Computed values

With LDA, we obtain for WRuN [P4/nmm, #129] a density of states within about 0.2 eV of the Fermi level of 0.666 states/eV per atom. Calculations on L1₁-ordered PtCu (+4.5% uniaxial strain along [0001]) with GGA-PBE (remark: doubtful) yield a density of states within about 0.2 eV of the Fermi level of 0.423 states/eV per atom and a uniaxial stress, positive in tension of 9.743 GPa. With GGA-PBE, we obtain for LaAl₂Ge₂ [P3̄m1, #164] (+2% uniaxial strain along [0001], other dimensions held) a density of states within about 0.2 eV of the Fermi level of 0.369 states/eV per atom, an energy relative to the unstrained cell of 3.333 meV/atom and a uniaxial stress, positive in tension of 2.183 GPa. Calculations on B2 ScMg with LDA yield a density of states within about 0.2 eV of the Fermi level of 1.245 states/eV per atom, a mean Fermi velocity of 2.928 10⁵ m/s, a shear modulus (Hill average) of 29.88 GPa, a Young's modulus (Hill average) of 76.05 GPa, an elastic constant C11 of 70.38 GPa and an elastic constant C12 of 48.39 GPa. Calculations on MoP [P6̄m2, #187] with PW91 yield a density of states within about 0.2 eV of the Fermi level of 0.384 states/eV per atom and a mean Fermi velocity of 6.273 10⁵ m/s. With GGA-PBE, we obtain for Zr3MoN4 [P-6m2] a density of states within about 0.2 eV of the Fermi level of 0.572 states/eV per atom. With GGA-PBEsol, we obtain for D03 Cu₃Al a density of states within about 0.2 eV of the Fermi level of 0.269 states/eV per atom and a mean Fermi velocity of 11.67 10⁵ m/s. Calculations on WMoGe [P3m1, #156] with LDA (remark: doubtful) yield a density of states within about 0.2 eV of the Fermi level of 0.696 states/eV per atom.